DFT results

Co2 Cu3 K8 O10 [No. 8] by PBE+U → net magnetic moment μ 0.22 μB/atom
Ca1 Eu1 Mn4 P4 [No. 10], (001) plane strained biaxially by +1.6%, remaining dimensions unchanged by GGA-PBE → net magnetic moment μ 1.52 μB/atom
alpha-MnTe [No. 194], ε_[1-100] = -1%, uniaxial by GGA-PBEsol → net magnetic moment μ 0.00 μB/atom
Co1 Cu3 [No. 65], ε_[100] = +2%, uniaxial by GGA-PBE → net magnetic moment μ 0.33 μB/atom
Fe1 La2 Na1 O6 [No. 148] by LAK → net magnetic moment μ 0.30 μB/atom
Co1 O1 S1 Zn1 [No. 156], +2.4% biaxial strain parallel to (0001) by GGA-PBE → net magnetic moment μ 0.75 μB/atom
Fe2CoPd [P4/mmm] by LDA → net magnetic moment μ 1.83 μB/atom
Fe2 Pd1 Ru1 [No. 123] by LDA (remark: not the ground state) → net magnetic moment μ 1.18 μB/atom